DFT results

| crystal | case | functional | remark | result |
|---|---|---|---|---|
| V_O with added F near the a-ZrO2/a-Al2O3 interface | 0.1 Å deep in a-Al2O3, measured from interface 1 | HISS | one site in one model; the glass itself may hold the carrier; the defect moves or rebonds away from this site; includes a wider rearrangement of the stack; the same calculation in HSE06 missed its lab check | defect level (+1/-1) above E_V of a-ZrO2 5.28 eV |
| an O vacancy near the interface of amorphous ZrO2 on amorphous SiO2 | 4.0 Å into the amorphous ZrO2 from interface 2, at a site bonded to 3 Zr | HSE06 hybrid DFT | one site in one model; this method missed its lab check | defect level (+1/0) above E_V of a-ZrO2 3.52 eV; (+1/0) charge transition level below the CBM of amorphous ZrO2 1.55 eV; defect level (+1/0) above E_V of a-SiO2 4.05 eV; (+1/0) charge transition level below the CBM of amorphous SiO2 3.43 eV |